First-principles data

CoSbS(001) (space group P2_13), 5.8 Å thick layer by LDA => ionization energy 4.58 eV
ordered SrHf0.5Ti0.5O3(100) (space group I4/m), 5.6 Å thick layer by LDA+U => ionization energy 5.32 eV